DFT results

With r2SCAN meta-GGA, we obtain for LaCuGa in P63/mmc a unscreened plasma energy of free electrons of 3.74 eV, a least unscreened plasma energy over polarisations of 3.41 eV, a lowest plasmon of 12.45 eV, a plasmonic quality −ε1/ε2 at 633 nm of 0.52, a sunlight absorbed by an opaque piece of 42 % and a daylight through a 10 nm film of 44 %.
Calculations on Co2 In2 Ir2 Mn1 Ti1 in P-4m2, #115 with r2SCAN meta-GGA yield a nearest neighbours (Ir–In) of 2.67 Å, a nearest neighbours (Ti–Ir) of 2.67 Å, a nearest neighbours (Co–In) of 2.68 Å and a nearest neighbours (Mn–Co) of 2.68 Å.
Calculations on Na2ReF6 in P42/mnm with r2SCAN meta-GGA yield an effective density of valence states at 300 K of 9.7e+20 per cm³ and a distance to the next valence band of its spin of 0.00 eV.
Calculations on RbNpSn2Br8 in P2/m with r2SCAN+U yield an energy of formation of -1.4 eV per atom.
Calculations on Ag6 Mg1 Y2 in C2/m, #12 with r2SCAN meta-GGA yield a volume of 20 Å³ per atom.
With r2SCAN+rVV10, we obtain for Ag4 Br1 Cl2 I1 in I-4, #82 an energy of formation of -0.4 eV per atom.
Calculations on Cu2CoSnSe4 in I-4 with r2SCAN meta-GGA yield an electron mass (in the ab plane) of 0.35 m_e and an electron mass (along c) of 0.49 m_e.
With r2SCAN meta-GGA, we obtain for Ga1 Pt1 Rh1 Zn1 in F-43m, #216 an electrons per atom (filled shells, Rh 4d) of 8.6, a band centre from the Fermi level (filled shells, Rh 4d) of -2.90 eV, an electrons per atom (filled shells, Pt 5d) of 9.1, a band centre from the Fermi level (filled shells, Pt 5d) of -4.27 eV, an electrons per atom (filled shells, Zn 3d) of 10 and a band centre from the Fermi level (filled shells, Zn 3d) of -7.90 eV.
With HSE06 hybrid DFT, we obtain for ZnNbF6 in C2/m a calculated least direct gap of 2.36 eV.
Calculations on Cd1 Cl9 K3 Mg2 in P-3m1, #164 with r2SCAN+rVV10 yield a hole mass (in the ab plane) of 1.9 m_e and a hole mass (along c) of 1.9 m_e.
With HSE06 hybrid DFT, we obtain for Pt2NiGe in Fmmm a calculated band gap of 0.0 eV.
With HSE06 hybrid DFT, we obtain for LuCoI in P-3m1 a calculated band gap of 0.0 eV.
With r2SCAN+rVV10, we obtain for In1 La1 N1 Sr2 in P4/mmm, #123 a field gradient Vzz (N) of -4.08 ×10²¹ V/m², a field gradient's asymmetry (N) of 0.00, a quadrupole coupling size (N) of 2.02 MHz and a highest NQR line (N) of 1.51 MHz.
With r2SCAN+U, we obtain for Bi1 Co1 O5 V1 in P-1, #2 a nearest neighbours (V–O) of 1.67 Å, a nearest neighbours (Co–O) of 2.04 Å and a nearest neighbours (Bi–O) of 2.10 Å.
Calculations on C17H12BrF5N2 in P1, #1 with r2SCAN+rVV10 yield a distance to the next valence band of 0.01 eV.
Calculations on Ag1 Hf2 Mg1 in P4mm, #99 with r2SCAN meta-GGA yield a unscreened plasma energy of free electrons of 3.89 eV, a least unscreened plasma energy over polarisations of 3.66 eV, a lowest plasmon of 13.22 eV, a plasmonic quality −ε1/ε2 at 633 nm of 0.08, a sunlight absorbed by an opaque piece of 41 % and a daylight through a 10 nm film of 19 %.